First-principles data

- NH3 adsorbed on Ru(0001), with a full layer of H in fcc hollows, coverage 0.99 per nm², intact: rev-vdW-DF2 shortest bond from adsorbate N to surface Ru 2.38 Å